Calculated properties

rev-vdW-DF2//r2SCAN+rVV10 predicts that the etch step (*O)2ZrF2 + HF(g) + H2O(g) → (*O)ZrF3···*OH + H2O(g) (HF adding across the Zr-O back bond, with H2O as the proton's relay; once the site has reacted with 1 HF; Zr in place of the reacting Si atom; the site also has a dative bond to *OH) on α-cristobalite SiO2(101) slab terminated by 4.9 single Si–OH groups per nm² of surface (supercell cross-section 1.63 nm²) (remark: not checked against measurements; a lower adsorbed state, with the proton already passed, may exist) has a co-adsorption energy of both molecules before reaction (negative if bound) of -1.63 eV.

RPBE on rescaled r2SCAN geometries predicts that a substrate-free layer, 0.54 nm thick, parallel to the (010) plane of orthorhombic platinum silicide (Pnma, no. 62) (3-atomic-layer film with current flowing along [001] at 300 K) (remark: not checked against measurements) has a ballistic conductance per width (Fermi level shifted by -0.2 eV) of 3.57 G₀/nm, a ballistic conductance per width (Fermi level shifted by -0.1 eV) of 3.44 G₀/nm, a ballistic conductance per width (Fermi level shifted by +0.1 eV) of 2.98 G₀/nm and a ballistic conductance per width (Fermi level shifted by +0.2 eV) of 3.11 G₀/nm.